Computed values

HfNiSi (space group F-43m), [001] axis strained uniaxially by +1.5% by optB86b-vdW → theoretical min. direct gap 1.058 eV
Mg4CdO5 (space group Immm) by WC → theoretical min. direct gap 2.751 eV